DFT results

Compound, System, Theory, Remark, Transition-state energy (relative to the separated reactants) [eV], Activation barrier (from the adsorbed state) [eV], "Shift of the transition-state energy by the inhibitor (inhibited less uninhibited surface, each at its best site) [eV]", Reaction energy (from the separated reactants to the adsorbed products) [eV], Reaction energy (from the separated reactants to the separated products) [eV]
"SiOCH model surface of methylated a-SiO₂ (2.8 Si-CH₃/nm², 1.4 OH/nm²)", "reaction O-H* + RuCpEt(CO)2 → O-Ru(C5H5)(CO)2* + C2H6 (RuCpEt(CO)2 = dicarbonyl(cyclopentadienyl)(ethyl)ruthenium) at a full inhibitor layer of acetic acid (bound by AcOH + OH* → C2H3O2* + H2O; 0.7 per nm²), 1.45 nm² cell", HSE06-D3(BJ)//r2SCAN+rVV10, not checked against measurements; one patch of a glass that a learned potential made; the slab may have a lower form, 1.72, 2.39, 0.93, -0.19, 0.10